Computed values

compound & space group & method & E$_{form}$ [eV per atom] \\
\hline
β-silver tetraiodomercurate & - & DFT-PBE & -0.42 \\
CuGaSiO4 & Cc & r2SCAN+D4 & -1.99 \\